First-principles data

We ran r2SCAN on TiRe4Si5 [Cmmm] and found that its shear elastic modulus is 179 GPa and its Young's modulus (Y) is 436 GPa.

We ran PBEsol on SrMgCdP2 [C2/m] and found that its shear elastic modulus is 40 GPa and its Young's modulus (Y) is 99 GPa.

We ran r2SCAN on beta-CrPO4 [Cmcm] and found that its shear elastic modulus is 89 GPa and its Young's modulus (Y) is 218 GPa.

When Rh2FeGa [P21] is calculated with r2SCAN, the shear elastic modulus is 63 GPa and the Young's modulus (Y) is 171 GPa.

When AlZrNbO6 [P321] is calculated with r2SCAN, the shear elastic modulus is 100 GPa and the Young's modulus (Y) is 260 GPa.

When LiIrO4 [Cmmm] is calculated with r2SCAN, the shear elastic modulus is 40 GPa and the Young's modulus (Y) is 104 GPa.

When HgMo2Te4 [P-3m1] is calculated with r²SCAN+rVV10, the shear elastic modulus is 23 GPa and the Young's modulus (Y) is 57 GPa.

We ran r2SCAN on Zr4O [R-3] and found that its shear elastic modulus is 60 GPa and its Young's modulus (Y) is 157 GPa.

When Cu2SnSeS2 [Cmc21] is calculated with r2SCAN, the shear elastic modulus is 27 GPa and the Young's modulus (Y) is 73 GPa.

We ran r2SCAN on BaCoN [Pnma] and found that its shear elastic modulus is 23 GPa and its Young's modulus (Y) is 60 GPa.

We ran r²SCAN+D4 on Ga2SiS2 [P-3m1] and found that its shear elastic modulus is 24 GPa and its Young's modulus (Y) is 60 GPa.

We ran r²SCAN+rVV10 on Y3O4 [P-3m1] and found that its shear elastic modulus is 24 GPa and its Young's modulus (Y) is 65 GPa.

We ran r2SCAN on LiMgB3C3 [R-3c] and found that its shear elastic modulus is 110 GPa and its Young's modulus (Y) is 268 GPa.

When Mg2FeTi3N6 [C2/m] is calculated with r2SCAN, the shear elastic modulus is 164 GPa and the Young's modulus (Y) is 397 GPa.

When Ca8Sb5O2I [I422] is calculated with r2SCAN, the shear elastic modulus is 23 GPa and the Young's modulus (Y) is 56 GPa.

We ran r2SCAN on ScHf4N5 [I4/m] and found that its shear elastic modulus is 179 GPa and its Young's modulus (Y) is 439 GPa.

We ran r²SCAN+rVV10 on Ba(O2)2 [R-3m] and found that its shear elastic modulus is 18 GPa and its Young's modulus (Y) is 49 GPa.

We ran PBEsol on BeHfN2 [P3m1] and found that its shear elastic modulus is 74 GPa and its Young's modulus (Y) is 199 GPa.

When ScHf2CN2 [P4/nmm] is calculated with r2SCAN, the shear elastic modulus is 195 GPa and the Young's modulus (Y) is 463 GPa.

When ordered PdIn0.5Al0.5 [P4/mmm] is calculated with r2SCAN, the shear elastic modulus is 47 GPa and the Young's modulus (Y) is 128 GPa.

When ζ-V2O5 [C2/m] is calculated with r²SCAN+rVV10, the shear elastic modulus is 40 GPa and the Young's modulus (Y) is 101 GPa.

When Mg3NF3 [Pm-3m] is calculated with r²SCAN+rVV10, the shear elastic modulus is 94 GPa and the Young's modulus (Y) is 225 GPa.

When Tl2YSb4O12Cl [P-31c] is calculated with r²SCAN+rVV10, the shear elastic modulus is 30 GPa and the Young's modulus (Y) is 74 GPa.

When La3ThO6I [Cmcm] is calculated with r2SCAN, the shear elastic modulus is 31 GPa and the Young's modulus (Y) is 80 GPa.

When Sc6Ge7Br [Cmcm] is calculated with r²SCAN+rVV10, the shear elastic modulus is 53 GPa and the Young's modulus (Y) is 129 GPa.

We ran r2SCAN on P2O5 [C2/c] and found that its shear elastic modulus is 103 GPa and its Young's modulus (Y) is 260 GPa. Measurements on P2O5 (amorphous) find a shear modulus of 12.1 GPa and a Young's modulus of 31.3 GPa (293 K).

We ran r²SCAN+rVV10 on CsLiSnS3 [P-1] and found that its shear elastic modulus is 8 GPa and its Young's modulus (Y) is 21 GPa.

When V28O43 [P2] is calculated with r2SCAN, the shear elastic modulus is 68 GPa and the Young's modulus (Y) is 178 GPa.

We ran r²SCAN+rVV10 on Na2CuSbTe3 [P213] and found that its shear elastic modulus is 10 GPa and its Young's modulus (Y) is 26 GPa.

We ran r2SCAN on Sc6Ti10C15 [Im-3m] and found that its shear elastic modulus is 141 GPa and its Young's modulus (Y) is 343 GPa.

When PdAu6Cd [I4/mmm] is calculated with r2SCAN, the shear elastic modulus is 21 GPa and the Young's modulus (Y) is 60 GPa.

We ran LDA on CdIn2O4 [Pnma] and found that its shear elastic modulus is 49 GPa and its Young's modulus (Y) is 135 GPa.